Compound  Symmetry  System  measured  Theory  Remark  Result
Sc5Co4Sb  P4/mmm  no spin  -  DFT-HSE06  -  density of states within about 0.4 eV of the Fermi level 0.242 states/eV per atom
yttrium iron garnet (YIG)  -  -  ordered moment 3.75 μB (garnet, for Fe, octahedral (a) site, polarized neutron diffraction)  DFT-PBEsol  -  density of states within about 0.4 eV of the Fermi level 0.448 states/eV per atom; spin polarisation near the Fermi level -88.74 %; largest spin moment on one atom 3.379 μB
monoclinic Ag₃Pd₃CaSr₂Ba₃  C2, no. 5  +2% biaxial strain parallel to (100), zero out-of-plane strain  -  rev-vdW-DF2  -  density of states within about 0.4 eV of the Fermi level 0.512 states/eV per atom
rhombohedral Al₃FeZr₂  R3̄m, no. 166  ↑↑↓↓ spin order  -  DFT-PBEsol  -  density of states within about 0.4 eV of the Fermi level 0.979 states/eV per atom; largest spin moment on one atom 1.570 μB; energy relative to the parallel start 18.33 meV per Fe atom
rhombohedral PdPt₃Te₈  R3̄m, no. 166  at the lattice parameters of Pt₃PdSe₈  -  DFT (LDA)  -  density of states within about 0.4 eV of the Fermi level 0.447 states/eV per atom
TaCoS2  P21/c  at 6 GPa  -  rev-vdW-DF2  -  density of states within about 0.4 eV of the Fermi level 0.687 states/eV per atom; spin polarisation near the Fermi level -18.18 %; largest spin moment on one atom 0.435 μB
Ta3WAl12  Immm  -  -  optB88-vdW  -  density of states within about 0.4 eV of the Fermi level 0.280 states/eV per atom
tetragonal Cu₉Mn₂Sb  P4/mmm, no. 123  -  -  DFT (LDA)  -  density of states within about 0.4 eV of the Fermi level 0.571 states/eV per atom; spin polarisation near the Fermi level -46.11 %; largest spin moment on one atom 3.453 μB
tetragonal GaNi₉Sc₂  P4/mmm, no. 123  -2.4% (001) biaxial strain  -  HSEsol  doubtful: the cells may be in different spin or electronic states, so their differences needn't come from the stated change  density of states within about 0.4 eV of the Fermi level 0.293 states/eV per atom; spin polarisation near the Fermi level -51.69 %; largest spin moment on one atom 0.535 μB; energy relative to the unstrained cell 18.53 meV/atom; mean in-plane stress, positive in tension -5.922 GPa
rhombohedral CoBa₂B₂O₆  R3̄m, no. 166  +3.6% biaxial strain parallel to (0001), zero out-of-plane strain  -  DFT-r2SCAN  doubtful: the average over energy may be far from the value at the Fermi level itself, and can even change the other way  density of states within about 0.4 eV of the Fermi level 0.251 states/eV per atom
monoclinic CdAlAg₁₀  C2/m, no. 12  -  -  LAK  -  density of states within about 0.4 eV of the Fermi level 0.262 states/eV per atom
tetragonal BiLuBa₂O₆  P4/mmm, no. 123  P4/mmm site ordering, fraction of unlike pairs = 33%  -  DFT-r2SCAN  -  density of states within about 0.4 eV of the Fermi level 0.159 states/eV per atom; energy relative to the Fm-3m order 79.49 meV/atom
CrTa4VB6  P2/m  -  -  DFT-PBEsol  -  density of states within about 0.4 eV of the Fermi level 0.299 states/eV per atom; shear modulus (Hill average) 167.3 GPa; Young's modulus (Hill average) 414.1 GPa; Poisson's ratio (Hill average) 0.237; longitudinal speed of sound in a polycrystal 6.569 km/s; transverse speed of sound in a polycrystal 3.856 km/s
hexagonal Mo₂WTaSe₈  P6̄m2, no. 187  +3% (0001) biaxial strain  -  rev-vdW-DF2  -  density of states within about 0.4 eV of the Fermi level 0.216 states/eV per atom; energy relative to the unstrained cell 23.31 meV/atom; mean in-plane stress, positive in tension 5.755 GPa
monoclinic Ti₆C₅N  C2/m, no. 12  -  -  AM05  -  density of states within about 0.4 eV of the Fermi level 0.207 states/eV per atom
monoclinic Al₄In₂N₃As₃  Cm, no. 8  -  -  DFT-r2SCAN  -  density of states within about 0.4 eV of the Fermi level 0.056 states/eV per atom
Lu3InN2  P63/mmc  -  -  DFT-PBEsol  -  density of states within about 0.4 eV of the Fermi level 0.317 states/eV per atom
orthorhombic Cu₄Pd₄La₃  Immm, no. 71  [100] axis strained uniaxially by +1%  -  DFT-HSE06  -  density of states within about 0.4 eV of the Fermi level 0.358 states/eV per atom; energy relative to the unstrained cell 0.491 meV/atom; uniaxial stress, positive in tension 0.844 GPa
trigonal NbZrC  P3̄m1, no. 164  P = 2.5 GPa  -  DFT (LDA)  -  density of states within about 0.4 eV of the Fermi level 0.751 states/eV per atom
trigonal Ni₄Pt₃RuGe₄  P3m1, no. 156  -  -  mBEEF  -  density of states within about 0.4 eV of the Fermi level 0.579 states/eV per atom
tetragonal Ru₃AgNi₂Pt₂  I4mm, no. 107  -  -  DFT-HSE06  -  density of states within about 0.4 eV of the Fermi level 1.043 states/eV per atom
Rb2MnFeC6N6  Fm-3m  -0.5% uniaxial strain along [111]  -  AM05  -  density of states within about 0.4 eV of the Fermi level 0.269 states/eV per atom; spin polarisation near the Fermi level -88.70 %; largest spin moment on one atom 0.871 μB
NbNi2Al8  Immm  +3% biaxial strain in the (100) plane  -  DFT-PBEsol  doubtful: the average over energy may be far from the value at the Fermi level itself, and can even change the other way  density of states within about 0.4 eV of the Fermi level 0.321 states/eV per atom
monoclinic Sn₂MoZrS₈  C2/m, no. 12  [100] axis strained uniaxially by -1.2%  -  AM05  -  density of states within about 0.4 eV of the Fermi level 0.457 states/eV per atom